Calculated properties

1. Mg₁₁Pd₄In₉ (Cmmm, no. 65): r²SCAN Pd 4d orbital occupancy per atom 9.6, barycentre of the filled part of the Pd 4d band referenced to the Fermi energy -3.39 eV, In 5s orbital occupancy per atom 1.4, barycentre of the filled part of the In 5s band referenced to the Fermi energy -5.60 eV, In 5p orbital occupancy per atom 2.8, barycentre of the filled part of the In 5p band referenced to the Fermi energy -3.01 eV
2. BaAcGaS₄ (P2₁/m, no. 11): r2SCAN+rVV10 shifted to the HSE06 gap direct absorption onset at α = 1 μm⁻¹ 3.76 eV, calculated energy difference ΔE (absorption onset minus band gap) 1.06 eV, direct absorption onset at α = 10 μm⁻¹ 4.43 eV, α at 589 nm (direct transitions only) 0.00 per μm, ideal solar cell efficiency for a 0.5 μm thick absorber with direct absorption only 0.6 %
3. CoNi3Zn (P21/m): r²SCAN magnitude of CQ(Zn) 0.456 MHz, highest-frequency Zn NQR line 0.128 MHz
4. KAg3Br6 (Cmmm): r2SCAN+rVV10 reflectivity at 450 nm 8 %, reflectivity at 550 nm 13 %, reflectivity at 633 nm 22 %, reflectivity at 650 nm 23 %
5. SrPt₂In₂ (P2₁/m, no. 11): r²SCAN calculated SOC-corrected band gap 0.00 eV
6. BaPtPb₃ (I4mm, no. 107): r²SCAN density of states at the Fermi energy including spin-orbit interaction 0.30 per eV per atom
7. CaMg₃₀TiO₃₂ (P4/mmm, no. 123): r2SCAN+U formation enthalpy -3.0 eV/atom
8. V₄MoSe₉S (R3m, no. 160): HSE calculated band gap Eg 0.0 eV
9. TiVO3 (R3c): r2SCAN+U Pugh's ratio B/G 2.36, longitudinal elastic wave velocity (vl) 8.07 km s⁻¹, transverse elastic wave velocity vt 4.20 km s⁻¹, average sound speed v_avg 4.70 km s⁻¹, Debye temperature 641 K, κL,min 1.9 W m-1 K-1
10. Y₃MgRh₃Zn₂ (Amm2, no. 38): r²SCAN calculated band gap Eg 0.0 eV
11. C₁₁H₁₄N₄ (P1̄, no. 2): r2SCAN+rVV10 formation enthalpy -0.1 eV/atom
12. BaPb2O2S (P21/m): HSE calculated band gap Eg 3.0 eV
13. TaV2Fe3 (P4/mmm): r²SCAN bulk modulus B0 139 GPa
14. KSrTbBr₆ (P3̄1c, no. 163): r2SCAN+rVV10 valence-band hole effective mass within the ab plane 11 m0, mh* along c 1.3 m0
15. Ca₂C₂H (C2/c, no. 15): r²SCAN mean atoms-in-molecules (AIM) basin volume for Ca 15.0 Å3, mean atoms-in-molecules (AIM) basin volume for C 19.1 Å3, mean atoms-in-molecules (AIM) basin volume for H 17.8 Å3
16. SrEuI₂F₂ (P4mm, no. 99): r2SCAN+rVV10 avg. Bader charge (Sr) 1.64 e, avg. Bader charge (Eu) 1.59 e, avg. Bader charge (I) -0.75 e, avg. Bader charge (F) -0.86 e
17. V₃Mn₄Al (Pmmm, no. 47): r²SCAN electronic density of states at the Fermi level N(EF) 0.35 per eV per atom
18. MgTiPtZn (F4̄3m, no. 216): r²SCAN V/N 16 Å3/atom
19. Fe₃RuIr₁₂ (P4/mmm, no. 123): r²SCAN Fe 3d orbital occupancy per atom 6.5, barycentre of the filled part of the Fe 3d band referenced to the Fermi energy -3.57 eV, Ru 4d orbital occupancy per atom 7.2, barycentre of the filled part of the Ru 4d band referenced to the Fermi energy -3.55 eV, Ir 5d orbital occupancy per atom 7.9, barycentre of the filled part of the Ir 5d band referenced to the Fermi energy -3.60 eV
20. Zn₃AsI₂Cl (Pm, no. 6): r2SCAN+rVV10 energy separation ΔE to the next valence band 0.46 eV
21. KPuSe2 (R-3m): r2SCAN+rVV10 magnetic moment on the plutonium atom 4.83 μB, magnetic moment on the selenium atom -0.07 μB
22. CrB-type YSi (Cmcm): r²SCAN Y-site Vzz -1.96 ×10²¹ V/m², ηQ(Y) 0.05, Si-site Vzz -2.79 ×10²¹ V/m², ηQ(Si) 0.62
23. Sr₂GaGeAs (P2₁/m, no. 11): r2SCAN+rVV10 interband imaginary permittivity ε″ at 3 eV 11, interband imaginary permittivity ε″ at 5 eV 7.3
24. AuCu3-type ThIn₃: r²SCAN 6d-projected local density of states at the Fermi level per eV per thorium atom 0.52, 5f-projected local density of states at the Fermi level per eV per thorium atom 0.49, 5s-projected local density of states at the Fermi level per eV per indium atom 0.097, 5p-projected local density of states at the Fermi level per eV per indium atom 0.30